pristine W(110), (cyclopentadienyl)tris(dimethylamido)hafnium adsorbed on a full inhibitor layer of iodoethane (bound by EtI → C2H4* + I* + ½ H2; 2.7 per nm²), less one molecule per cell,, 1.48 nm² cell, gas at 10 Pa; transition-state theory on rev-vdW-DF2//r2SCAN+rVV10 (remark: not checked against measurements; the inhibitors move aside, over an unknown barrier; the reference layer relaxed to a lower form; with estimated vibrations); log10(equilibrium coverage) of the molecularly adsorbed species at 250 °C, as a fraction of sites and with reactions neglected -8.6
F⁻ attack on a GeH3-SiH3 cluster representing SiGe with Ge–Si bond rupture in aqueous medium, 3 further explicit waters, etchant at 1 mol/L, direct path with no adduct; r2SCAN-D4/SMD//B3LYP-D4 (remark: this method missed its lab check; no saddle was found, so a constrained structure stands in for it; in ωB97M-V/SMD it lies below a neighboring minimum, so is no barrier from that side); Gibbs free energy of the first transition state (Ge-F bond formation and Ge-Si bond cleavage) relative to the separated reactants at 25 °C 157.3 kJ mol⁻¹; Gibbs free energy of TS2 (Ge–O bond formation) relative to the separated reactants at 25 °C 162.3 kJ mol⁻¹
OH(ads) layer on ZrSi2(021) (Si-term., c < a < b), 0.92 nm² cell; rev-vdW-DF2 (remark: the surface itself rearranges; at best metastable in rev-vdW-DF2; lies above a mixture of thinner and denser layers in rev-vdW-DF2; may be far too high, as forms that rebuild the surface were set aside); Φ at 16.4 adsorbates per nm² 3.46 eV; average Bader charge per adsorbate at a coverage of 16.4 nm⁻² -0.81 e
amorphous In-Ga-Zn oxide (In:Ga:Zn = 1:1:4), In atom (neighbours O at 2.07, 2.10, 2.10, 2.24 and 2.33 Å; nearest metal Zn at 3.06 Å; 4.61 Å from the defect) at an O vacancy (charge +1; the missing O was bonded to 2 Ga and 1 Zn; nearest metals Ga at 1.6 Å, Zn at 1.8 Å, Ga at 2.0 Å, Ga at 3.3 Å and Ga at 3.4 Å); r2SCAN (remark: a learned potential made the glass; it may ionize in a larger cell; this form is never the stable one in HSE06); l = 0 component of the spin population in the atom's PAW augmentation sphere 0.011 electrons; p component of the local spin magnetization in the PAW sphere 0.004 electrons; d-projected spin population within the atomic PAW sphere 0.000 electrons